{"formula": "glassy InGaZnO₄", "case": "O atom (neighbours Ga at 1.88 Å (which has 4 O), Zn at 1.99 Å (4 O), Zn at 2.11 Å (4 O), In at 2.26 Å (5 O); 1.75 Å from the defect) at an O vacancy (charge +2; the missing O was bonded to 1 In and 2 Zn; nearest metals In at 2.2 Å, Zn at 2.4 Å, Zn at 2.5 Å, Ga at 2.7 Å and Ga at 2.8 Å)", "xc": "HSE06 ΔSCF on r²SCAN geometries", "remark": "not checked against measurements; a learned potential made the glass; without the cell's charged background, about 0.2 eV higher per unit of positive charge", "O 1s binding energy relative to the average for oxygen in the defect-free film [eV]": 0.81}